First-principles data

When CH2 adsorbed on amorphous SiO2 with 4.1 OH per nm² (coverage 0.69 per nm², reacted: CH3 (with H from the surface, on O)) is calculated with rev-vdW-DF2//r2SCAN+rVV10 (remark: the same calculation in r2SCAN+rVV10 missed its lab check; one small patch, and a learned potential made the glass; the surface is metastable, as it has a lower form; other products may be lower), the reactive adsorption energy from the gas (negative if exothermic) is -4.11 eV.

When SiH2I2 on NH-terminated TiN(111), with 1 ML NH in the next-layer N sites (coverage 1.08 per nm², reacted: split into SiH2 (on N) and 2 × I (unbound), 2 I-Si bonds opened) is calculated with r2SCAN+rVV10 (remark: not checked against measurements; an idealized termination; other products may be lower), the reactive adsorption energy from the gas (negative if exothermic) is -0.99 eV.

When MeSO3H adsorbed on bare W(110) (coverage 0.88 per nm², reacted: split into CH3SO2 (on W) and OH (on W), 1 S-O bond opened) is calculated with rev-vdW-DF2 (remark: the same calculation in r2SCAN+rVV10 missed its lab check; other products may be lower), the reactive adsorption energy from the gas (negative if exothermic) is -4.23 eV.

When SOCl2 adsorbed on H-terminated Si(100)-(2×1) with one H per dimer atom (coverage 0.85 per nm², reacted: split into SOCl (on Si) and Cl (on Si), 1 S-Cl bond opened) is calculated with HSE06-D3//r2SCAN+rVV10 (remark: not checked against measurements; other products may be lower), the reactive adsorption energy from the gas (negative if exothermic) is -2.08 eV.

When SiH4 adsorbate on a bare β-Si3N4(0001) slab (coverage 0.67 per nm², reacted: split into SiH3 (on N and Si) and H (on Si), 1 Si-H bond opened) is calculated with HSE06-D3//r2SCAN+rVV10 (remark: not checked against measurements; the surface is metastable, as it has a lower form; other products may be lower), the reactive adsorption energy from the gas (negative if exothermic) is -4.12 eV.

When SiMeCl3 adsorbed on bare Ru(0001) (coverage 0.99 per nm², reacted: split into SiCH3Cl2 (on Ru) and Cl (on Ru), 1 Si-Cl bond opened) is calculated with rev-vdW-DF2 (remark: the same calculation in r2SCAN+rVV10 missed its lab check; other products may be lower), the reactive adsorption energy from the gas (negative if exothermic) is -2.84 eV.

When HBr adsorbed on OH-terminated amorphous HfO2 (6.7 OH nm⁻²) (coverage 0.84 per nm², reacted: split into Br (unbound) and H (on O), 1 Br-H bond opened) is calculated with ωB97M-V//r2SCAN+rVV10 (remark: not checked against measurements; one small patch, and a learned potential made the glass; other products may be lower), the reactive adsorption energy from the gas (negative if exothermic) is -1.33 eV.

When the H2O2/Si0.5Ge0.5(100) adsorption system, clean p(2×2) substrate with buckled dimers (coverage 0.82 per nm², reacted: split into OH (on Ge and Si) and OH (on Si), 1 O-O bond opened) is calculated with RPBE-D3//r2SCAN+rVV10 (remark: the same calculation in r2SCAN+rVV10 missed its lab check; one random arrangement of the alloy; other products may be lower), the reactive adsorption energy from the gas (negative if exothermic) is -5.44 eV.

When HNMe2 adsorbed on GaN(0001), with OH on three in four of the top Ga atoms and H2O on the rest (coverage 0.95 per nm², reacted: C2H8N (with H from the surface, unbound)) is calculated with ωB97M-V//r2SCAN+rVV10 (remark: not checked against measurements; the slab has an unscreened polarization field; the surface is metastable, as it has a lower form; other products may be lower), the reactive adsorption energy from the gas (negative if exothermic) is -1.12 eV.

When Si2Cl6 adsorbed on bare Cu(111) (coverage 1.14 per nm², reacted: split into Si2Cl5 (on Cu) and Cl (on Cu), 1 Si-Cl bond opened) is calculated with vdW-DF2 (remark: the same calculation in r2SCAN+rVV10 missed its lab check; other products may be lower), the reactive adsorption energy from the gas (negative if exothermic) is -0.82 eV.

We ran rev-vdW-DF2 on Si(nPr)Cl3 adsorbed on bare Mo(110) (coverage 0.89 per nm², reacted: split into SiC3H7 (on Mo) and 3 × Cl (on Mo), 3 Si-Cl bonds opened) (remark: the same calculation in r2SCAN+rVV10 missed its lab check; other products may be lower) and found that its reactive adsorption energy from the gas (negative if exothermic) is -5.46 eV.

We ran ωB97M-V//r2SCAN+rVV10 on HCHO adsorbed on amorphous Al2O3 with 7.2 OH per nm² (coverage 0.90 per nm², reacted: CH3O2 (with OH from the surface, on Al)) (remark: not checked against measurements; one small patch, and a learned potential made the glass; the surface is metastable, as it has a lower form; other products may be lower) and found that its reactive adsorption energy from the gas (negative if exothermic) is -1.11 eV.

When MgCp2 adsorbed on Ge(100)-(2×1), with one Cl on each dimer atom (coverage 0.78 per nm², reacted: MgC10H10Cl (with Cl from the surface, on Cl and Ge), 4 Mg-C bonds opened) is calculated with r2SCAN+rVV10 (remark: not checked against measurements; other products may be lower), the reactive adsorption energy from the gas (negative if exothermic) is -0.99 eV.

When SiF4 adsorption on chlorinated rutile-phase TiO2(110) (2.6 Cl_t and 2.6 Cl_br per nm²) (coverage 0.87 per nm², reacted: split into SiF3 (on O) and F (on Ti), 1 Si-F bond opened) is calculated with RPBE-D3//r2SCAN+rVV10 (remark: not checked against measurements; depends on the slab's thickness; other products may be lower), the reactive adsorption energy from the gas (negative if exothermic) is -0.35 eV.

When TaCl5 adsorbed on the fluorinated wurtzite ZnO(10-10) surface with a surface F density of 11.9 nm⁻² (coverage 0.75 per nm², reacted: split into TaCl4 (on F, O and Zn) and Cl (on Zn), 1 Ta-Cl bond opened) is calculated with RPBE-D3//r2SCAN+rVV10 (remark: not checked against measurements; the surface is metastable, as it has a lower form; other products may be lower), the reactive adsorption energy from the gas (negative if exothermic) is -1.29 eV.